Computed values

At the HSE level, Al2CuAg3(110) surface (No. 99) (6.4 Å thick film) shows a work function of 4.27 eV.
According to v2-sregTM, Cu3Ca2(11-20) surface (No. 164) (8.2 Å thick film) has a work function of 3.38 eV.
According to GGA-PBEsol, a (0001)-cut slab of Pd4Sc3Mg2 (slab thickness of about 9 Å, surface indexed in the ordered cell) has a work function of 2.81 eV.
According to r²SCAN+SOC, Zn3Pt(100) surface (No. 59) (8.7 Å thick film) has a work function of 4.80 eV.
According to HISS, RhIrW(010) surface (No. 11) (6.5 Å thick film) has a work function of 4.98 eV.
At the DFT-LDA level, Bi2La3Se(10-10) surface (No. 164) (15.7 Å thick film) shows a work function of 3.35 eV.
According to r²SCAN, Ag4HfSc(101) surface (No. 123) (13.0 Å thick film) has a work function of 4.36 eV.
According to GGA-PBEsol, Sc2N(001) surface (No. 141) (11.8 Å thick film) has a work function of 2.83 eV.
According to DFT-LDA, the (100) surface of CrP2 (C2/m) (17.6 Å film) has a work function of 4.85 eV.
According to HISS, the (11-20) surface of Cu4Al3 (R3m) (4.1 Å film) has a work function of 4.41 eV.
According to GGA-PBEsol, the (100) surface of LaPtRhGe2 (P4/nmm) (6.4 Å film) has a work function of 4.04 eV.
According to r²SCAN, MoNb5(010) surface (No. 65) (20.5 Å thick film) has a work function of 4.58 eV.
At the HSE12s level, PdCoV2(110) surface (No. 123) (3.7 Å thick film) shows a work function of 4.35 eV.
At the MVS level, the (010) surface of AgAuS2 (C2/m) (7.2 Å film) shows a work function of 4.35 eV.
At the GGA-PBEsol level, Y4Ge2N(001) surface (No. 139) (7.5 Å thick film) shows a work function of 2.88 eV.
According to GGA-PBEsol, ZnRhRuTi(110) surface (No. 99) (6.5 Å thick film) has a work function of 4.77 eV.
At the r²SCAN level, Ga2AgAu4La(11-20) surface (No. 166) (11.1 Å thick film) shows a work function of 4.04 eV.
According to r²SCAN, the (110) surface of MgScNiCu (F-43m) (4.4 Å film) has a work function of 3.36 eV.
At the HSE level, InPt2Mg(100) surface (No. 139) (10.4 Å thick film) shows a work function of 4.09 eV.
According to GGA-PBEsol, Ag5Au3(100) surface (No. 119) (4.1 Å thick film) has a work function of 4.80 eV.
According to GGA-PBEsol, Zn6Zr2Sc(10-10) surface (No. 191) (6.4 Å thick film) has a work function of 4.36 eV.
According to GGA-PBEsol, the (10-10) surface of CuIn (P6/mmm) (10.7 Å film) has a work function of 4.39 eV.
At the DFT-LDA level, Pd2NpGe2(100) surface (No. 139) (8.2 Å thick film) shows a work function of 4.29 eV.
According to HSE12, a (001)-cut slab of Au5Pd4 (around 12 Å thick, {100} surface in the parent cubic setting, substitutional Zn on the outermost Au sites) (remark: doubtful) has a work function of 4.65 eV.